At the PW91 level, Ir shows a density of states at the Fermi level of 0.923 states/eV per atom and a mean Fermi velocity of 8.037 10⁵ m/s.

According to PBE, Pb₂HfNbO₆ [No. 123] has a density of states at the Fermi level of 0.421 states/eV per atom, a shear modulus (Hill average) of 55.73 GPa, a Young's modulus (Hill average) of 150.7 GPa, an elastic constant C11 of 309.2 GPa, an elastic constant C12 of 98.62 GPa and an elastic constant C13 of 104.9 GPa.

At the LDA level, SbO₂ [No. 225] shows a density of states at the Fermi level of 0.479 states/eV per atom and a mean Fermi velocity of 3.909 10⁵ m/s.

At the r2SCAN level, PtNiSi₂ [No. 26] (-0.75% biaxial strain in the (001) plane) shows a density of states at the Fermi level of 0.211 states/eV per atom, an energy relative to the unstrained cell of 1.494 meV/atom and a mean in-plane stress, positive in tension of -2.505 GPa.